First-principles data

In the lab, Co3O4 (Fd-3m) shows a density of 6.07 g/cm³ (spinel) and a cohesive energy of 3162 kJ/mol (298.15 K, atomisation enthalpy at 298 K). Co3O4 [Fd-3m] was studied in r2SCAN, where its density equals 6.14 g/cm³, its energy above competing phases equals -98 meV/atom and its cohesive energy equals 5.01 eV/atom.
Within r2SCAN, ScPdBe [P63/mmc] (no spin) is found to have a shear modulus of 23 GPa and a Young's modulus of 64 GPa.
MnO(OH) [Pc] was studied in r2SCAN, where its spin polarisation of a current along its best direction equals 0.0 %, its largest altermagnetic splitting equals 0.00 eV, its mean altermagnetic splitting equals 0.000 eV and its lead of the best altermagnetic order over the best other equals -21.1 meV per magnetic atom.
Within r2SCAN, Th2GeO6 [#68] is found to have a density of 8.74 g/cm³, an energy above competing phases of 21 meV/atom and a cohesive energy of 7.03 eV/atom.
Within r2SCAN, ordered ZnSe0.5S0.5 [#186] is found to have a net magnetic moment of 0.0 μB/atom.
Within r2SCAN, the (010) facet of WMoB [#63] is found to have a surface energy of 3.1 J/m2.
Within r2SCAN, Ra2AgO3 [P42/mmc] is found to have a largest atomic moment of 0.12 μB, a magnetisation of 0.00 T, a size of the spin polarisation at Fermi level of 0.0 % and a lead of parallel spins over the best other order of -9 meV per magnetic atom.
Within r2SCAN, Pr2Y4O9 [#8] is found to have a density of 5.92 g/cm³.
Within r2SCAN, LiEuAs [#189] is found to have a largest atomic moment of 6.84 μB, a magnetisation of 1.21 T, a size of the spin polarisation at Fermi level of 100 % and a lead of parallel spins over the best other order of 14 meV per magnetic atom.
FeCoSi [Pnma] was studied in r2SCAN, where its density equals 6.92 g/cm³, its energy above competing phases equals 107 meV/atom, its cohesive energy equals 4.97 eV/atom and its states at Fermi level equals 0.24 per eV per atom.
Within r2SCAN+rVV10, Bi2CdO6 [#162] is found to have a shear modulus of 25 GPa and a Young's modulus of 65.7 GPa.
LiBaPb2MgF9 [#8] was studied in HSE06, where its theoretical least direct gap equals 6.12 eV, its density equals 6.42 g/cm³ and its energy above competing phases equals 22 meV/atom.